When a fluorine-for-oxygen substitution in AuBaO2 [P63/mmc] (1 out of 16) is calculated with DFT (PBEsol), the electronic DOS in a window of about ±0.4 eV centered on the Fermi energy is 1.016 states/eV per atom.

When Sn substituting for In in Ti3Cu4In [P4/mmm] (1 in 4) is calculated with r2SCAN meta-GGA, the electronic DOS in a window of about ±0.4 eV centered on the Fermi energy is 0.626 states/eV per atom, the spin polarization near EF is 10.37 %, the net spin magnetic moment per cell is 9.319 μ_B and the maximum local spin moment is 0.965 μ_B.

When Nb5Se4 [I4/m] is calculated with DFT (PBEsol) (remark: doubtful: the average over energy may be far from the value at the Fermi level itself, and can even change the other way), the electronic DOS in a window of about ±0.4 eV centered on the Fermi energy is 0.551 states/eV per atom.

We ran HSE06 hybrid DFT on a zinc-for-copper substitution in Cu4IrNb [F-43m] (1 out of 16) and found that its electronic DOS in a window of about ±0.4 eV centered on the Fermi energy is 0.284 states/eV per atom.

We ran r2SCAN meta-GGA on a neutral boron vacancy in ZnRh2B [P21/m] (32-atom supercell) and found that its electronic DOS in a window of about ±0.4 eV centered on the Fermi energy is 0.444 states/eV per atom.

When Al2In2SbTe3 [Imm2] is calculated with v2-sregTM, the electronic DOS in a window of about ±0.4 eV centered on the Fermi energy is 0.352 states/eV per atom.

When a cadmium-for-gold substitution in AuPt3 [C2/m] (1 out of 9) is calculated with SG4, the electronic DOS in a window of about ±0.4 eV centered on the Fermi energy is 1.133 states/eV per atom.

When rock salt HgTe is calculated with DFT (PBEsol), the electronic DOS in a window of about ±0.4 eV centered on the Fermi energy is 0.526 states/eV per atom.

When a neutral palladium vacancy (next to 3 Ca, 5 Pd and 3 Sb) in Pd9Ca2Sb4 [P-3m1] (45-atom supercell) is calculated with optB88-vdW, the electronic DOS in a window of about ±0.4 eV centered on the Fermi energy is 0.493 states/eV per atom.

When ordered Zr0.5Ti0.5Se2 [P2/m] is calculated with BEEF-vdW, the electronic DOS in a window of about ±0.4 eV centered on the Fermi energy is 0.272 states/eV per atom.

When a chlorine-for-fluorine substitution in AgTeF6 [P-31c] (1 out of 24) is calculated with DFT (PBEsol), the electronic DOS in a window of about ±0.4 eV centered on the Fermi energy is 0.202 states/eV per atom.

We ran DFT (PBEsol) on a magnesium-for-titanium substitution in PdTi6Sb [Pm-3] (with 16.7% magnesium) and found that its electronic DOS in a window of about ±0.4 eV centered on the Fermi energy is 1.113 states/eV per atom.

When a bismuth-for-titanium substitution in NiAs-type TiSe (1 out of 18) is calculated with DFT (PBEsol), the electronic DOS in a window of about ±0.4 eV centered on the Fermi energy is 0.674 states/eV per atom.

We ran DFT (PBEsol) on substitutional titanium in hcp Co [P63/mmc] (with 6.25% titanium) (remark: doubtful) and found that its electronic DOS in a window of about ±0.4 eV centered on the Fermi energy is 1.048 states/eV per atom, its spin polarization near EF is -38.84 %, its net spin magnetic moment per cell is 20.67 μ_B and its maximum local spin moment is 1.533 μ_B.

When a gold-for-iridium substitution (site 1 of 2) in Ir2Ru3 [P-6m2] (with 25% gold) is calculated with vdW-DF, the electronic DOS in a window of about ±0.4 eV centered on the Fermi energy is 0.975 states/eV per atom.

When an indium-for-palladium substitution in CdI2-type PdTe2 (1 out of 9) is calculated with HISS, the electronic DOS in a window of about ±0.4 eV centered on the Fermi energy is 0.384 states/eV per atom.

We ran r2SCAN meta-GGA on Hf2As [I4/mmm] and found that its electronic DOS in a window of about ±0.4 eV centered on the Fermi energy is 0.490 states/eV per atom.

When a neutral zirconium vacancy (site 1 of 2) in InZr4C2Se [P-6m2] (32-atom supercell) is calculated with HSEsol+SOC, the electronic DOS in a window of about ±0.4 eV centered on the Fermi energy is 0.249 states/eV per atom.

When an indium-for-silicon substitution in gamma-Nb5Si3 (1 out of 12) is calculated with r2SCAN meta-GGA (remark: doubtful: the average over energy may be far from the value at the Fermi level itself, and can even change the other way), the electronic DOS in a window of about ±0.4 eV centered on the Fermi energy is 0.552 states/eV per atom.

We ran r2SCAN+D3(BJ) on a cerium-for-strontium substitution in infinite-layer CuSrO2 [P4/mmm] (1 out of 8) (remark: doubtful) and found that its electronic DOS in a window of about ±0.4 eV centered on the Fermi energy is 0.261 states/eV per atom.

We ran BEEF-vdW on a neutral platinum vacancy (site 1 of 4) in Pd2Pt9Ti [P4/mmm] (24-atom supercell) and found that its electronic DOS in a window of about ±0.4 eV centered on the Fermi energy is 1.104 states/eV per atom.

When a germanium-for-arsenic substitution in Ni5SiAs [P4/mmm] (1 out of 4) is calculated with DFT-LDA, the electronic DOS in a window of about ±0.4 eV centered on the Fermi energy is 0.483 states/eV per atom.

When a magnesium-for-calcium substitution in Ti2CaO4 [Cmcm] (1 out of 6) is calculated with r2SCAN meta-GGA, the electronic DOS in a window of about ±0.4 eV centered on the Fermi energy is 0.417 states/eV per atom.

We ran HSE06 hybrid DFT on a gold-for-cobalt substitution in Ga4CoBa [Pmma] (1 out of 4) and found that its electronic DOS in a window of about ±0.4 eV centered on the Fermi energy is 0.289 states/eV per atom.

We ran DFT-LDA on Fe2Mn3Si3 [P63/mcm] and found that its electronic DOS in a window of about ±0.4 eV centered on the Fermi energy is 1.188 states/eV per atom, its spin polarization near EF is -2.47 % and its maximum local spin moment is 0.606 μ_B.

When neutral interstitial gold in BiAu2In [Pm] (24-atom supercell) is calculated with r2SCAN+rVV10, the electronic DOS in a window of about ±0.4 eV centered on the Fermi energy is 0.347 states/eV per atom.

When a manganese-for-platinum substitution in In2Pt [Fm-3m] (1 out of 8) is calculated with OFR2, the electronic DOS in a window of about ±0.4 eV centered on the Fermi energy is 0.415 states/eV per atom, the spin polarization near EF is -6.12 %, the net spin magnetic moment per cell is 3.152 μ_B and the maximum local spin moment is 3.259 μ_B.

When Zn2BaSb2 [I4/mmm] is calculated with r2SCAN meta-GGA, the electronic DOS in a window of about ±0.4 eV centered on the Fermi energy is 0.145 states/eV per atom.

We ran r2SCAN+rVV10 on Pt4Ni3CoSe16 [P1] and found that its electronic DOS in a window of about ±0.4 eV centered on the Fermi energy is 0.301 states/eV per atom and its mixing energy relative to CoPtSe4 and NiPtSe4 in the P1 structure is -6.471 meV/atom.

When a neutral zirconium vacancy in NiZrGe2 [P4/nmm] (32-atom supercell) is calculated with r2SCAN meta-GGA, the electronic DOS in a window of about ±0.4 eV centered on the Fermi energy is 0.593 states/eV per atom.

We ran r2SCAN+D3(BJ) on neutral antisite germanium on the gallium sublattice (4-fold site) in Ga3Zn4Sr2Ge [C222] (30-atom supercell) and found that its electronic DOS in a window of about ±0.4 eV centered on the Fermi energy is 0.319 states/eV per atom.

When Au4HfMg3 [P4/mmm] is calculated with r2SCAN+rVV10, the electronic DOS in a window of about ±0.4 eV centered on the Fermi energy is 0.431 states/eV per atom.